Calculated properties

GeSi$_{7}$ (space group P-43m, No. 215), -3.6% biaxial strain in the (001) plane | GGA-PBEsol (remark: without LO-TO splitting) | highest Γ-point phonon frequency 516 cm⁻¹